Computed values

HSE06 predicts that PdAg3 [P63/mmc] (remark: doubtful: it includes the strain energy of another functional's geometry) has a formation energy of -0.10 eV per atom.

r2SCAN+rVV10 predicts that the (100) surface of CoNi5 [Cmmm] (10.4 Å film) has a net magnetic moment of 0.92 μB per atom.

r2SCAN+rVV10 gives a TlFeBr3(001) slab [Pnma] (7.5 Å thick) (remark: doubtful: it includes the strain energy of another functional's geometry) a surface energy of 0.22 J/m².

mBEEF gives a HfH2Se2(010) slab [C2/m] (11.4 Å thick) an electron affinity of 4.86 eV.